crystal & symmetry & system & method & remark & result \\
\hline
Ga2PdIrTi2 & #187 & - & r2SCAN & - & quadrupole coupling size (Ir) 608 MHz; highest NQR line (Ir) 304 MHz \\
tetradymite (Bi2Te2S) & - & - & HSE06+SOC & - & undoped Seebeck coefficient (a, 900 K) -72 μV/K \\
GaIrCoTi & #216 & 193Ir Mössbauer spectroscopy & r2SCAN & - & quadrupole splitting (Ir) -0.10 mm/s; field gradient Vzz (Ir) -0.64 ×10²¹ V/m²; field gradient's asymmetry (Ir) 0.00 \\
MnRb2O3 & #63 & - & r2SCAN+SOC & - & magnetic anisotropy constant 0.14 MJ/m³; magnetic anisotropy energy 0.089 meV per magnetic atom \\
AuPtYLa & #38 & - & r2SCAN & - & field gradient's asymmetry (La) 0.65 \\
CuC2NH2Br & P-1 & holes & HSE06+SOC & - & Seebeck coefficient at 900 K (doping 1e+18 per cm³) 741 μV/K; Seebeck coefficient at 900 K (doping 1e+19 per cm³) 542 μV/K; Seebeck coefficient at 900 K (doping 1e+20 per cm³) 343 μV/K; Seebeck coefficient at 900 K (doping 1e+21 per cm³) 141 μV/K \\
Co8HfSc3 & #160 & - & r2SCAN+SOC & - & magnetic anisotropy energy 0.057 meV per magnetic atom; magnetic anisotropy field 1.9 T \\
PtSi(011) on B4C(010) & - & - & r2SCAN+rVV10 & - & interface dipole -0.10 eV \\
K2FeF5·H2O & C2/c & - & r2SCAN+SOC & - & orbital moments (spins along b, Fe) 0.012 μB; orbital moments (spins along [−0.40 0 1], Fe) 0.012 μB \\
AlInAu2Pd2Ti2 & #115 & - & r2SCAN & - & field gradient Vzz (Au) 3.40 ×10²¹ V/m²; field gradient's asymmetry (Au) 0.21 \\
RhCo3Cs2F12 & #12 & - & r2SCAN & - & Curie temperature 44 K; mean field temperature 78 K; Curie Weiss temperature -68 K; magnon bandwidth 21 meV; spin wave stiffness 111 meV Å²; exchange stiffness 0.50 pJ/m \\
V4AsPN2 & #187 & - & r2SCAN+SOC & - & magnetic anisotropy constant -0.23 MJ/m³; magnetic anisotropy energy -0.033 meV per magnetic atom \\
OsSr2NaO6 & #14 & 189Os Mössbauer spectroscopy & r2SCAN & - & quadrupole coupling (Os) 14.01 mm/s; field gradient Vzz (Os) 19.7 ×10²¹ V/m²; field gradient's asymmetry (Os) 0.28 \\
MnTiV2O6 & P1 & - & r2SCAN+SOC & - & magnetic anisotropy constant 0.048 MJ/m³; magnetic anisotropy energy 0.010 meV per magnetic atom \\
WCr3B2 & Fmm2 & - & r2SCAN & The state that began with all its spins parallel has moments of quite other sizes, and lies 9.3 meV per spin above this order in r2SCAN, which is far less than in the model. So its spins don't follow the model, and none of these values can be relied on & Curie Weiss temperature -99 K \\
MnYNaBr6 & #163 & - & r2SCAN+SOC & - & orbital moments (spins along c, Mn) 0.012 μB; orbital moments (spins along [1 −1 0], Mn) 0.012 μB \\
Pd2Si(10-10) on triclinic HfZrO4(101) [baddeleyite (-101)] & - & - & r2SCAN+rVV10 & - & shortest distance across 1.68 Å; interface dipole 0.80 eV \\
PtPdV & #44 & - & r2SCAN & - & field gradient Vzz (Pt) 10.6 ×10²¹ V/m²; field gradient's asymmetry (Pt) 0.08 \\
AgCu2O2(SO4)2 & C2/m & - & HSE06 & - & sizes of the largest moments within atomic spheres (O) 0.87 μB; sizes of the largest moments within atomic spheres (Cu) 0.79 μB \\
chromium(VI) oxide (CrO3) & #40 & O vacancy, Wyckoff site 4b, x = 0.25, y = 0.28, z = 0.13, at equilibrium with the host's decomposition phases & r2SCAN+rVV10 with HSE06 band edges & further charges may be stable & formation energy with Fermi level at valence band top (charge +1) -1.04 eV; formation energy with Fermi level at valence band top (charge 0) 0.94 eV \\
AlEu3Na3P4 & #186 & - & r2SCAN+U & - & Curie Weiss temperature 17 K \\
InZn2Au2 & #127 & - & r2SCAN & - & field gradient Vzz (Au) -14.8 ×10²¹ V/m²; field gradient's asymmetry (Au) 0.98; quadrupole coupling size (Au) 196 MHz; highest NQR line (Au) 112 MHz \\
In2Pt2Ba & #15 & - & r2SCAN & - & field gradient Vzz (Pt) 24.3 ×10²¹ V/m²; field gradient's asymmetry (Pt) 0.14 \\
pseudowollastonite-type barium metagermanate & - & Al at the Ge position, crystallographic site 4e at (0, 0.83, 0.25), synthesis conditions most favoring the defect & r2SCAN with HSE06 band edges & - & formation energy with Fermi level in mid gap 0.82 eV \\
amorphous-SiO2/mostly crystalline HfO2 interface with a layer of vanadium oxide & - & - & r2SCAN & a learned potential made the glass; the threshold shift missed its lab check & threshold shift -0.328 V; energy per cation from its crystalline oxide -0.179 eV \\
P63/mmc CuS(0001) on Pmc21 InGaN2(010) [wurtzite (10-10)] & - & - & r2SCAN+rVV10 with HSE06 band edges & this method failed a lab check: a barrier's change between two metals on one substrate & electron barrier 0.45 eV; hole barrier 1.15 eV \\
Ba2RhTeO6 & R-3m & holes & HSE06+SOC & - & Seebeck coefficient at 300 K (doping 1e+21 per cm³) 50 μV/K \\
MnK2Br4Cl2 & #139 & - & r2SCAN+SOC & - & orbital moments (spins along c, Br) 0.015 μB \\
tetragonal palladium monoxide & #131 & - & HSE06+SOC & - & undoped Seebeck coefficient (600 K) 106 μV/K; undoped Seebeck coefficient (900 K) 65 μV/K \\
ZnHgBaF6 & #149 & - & r2SCAN & - & field gradient Vzz (Hg) 10.8 ×10²¹ V/m²; field gradient's asymmetry (Hg) 0.00 \\
half-Heusler TiNiSn & F-43m & - & GW (G₀W₀@r2SCAN) & - & calculated band gap 0.6 eV \\
Hf6CrSi2 & P-62m & - & r2SCAN+SOC & - & magnetic anisotropy constant 0.49 MJ/m³; magnetic anisotropy energy 0.52 meV per magnetic atom \\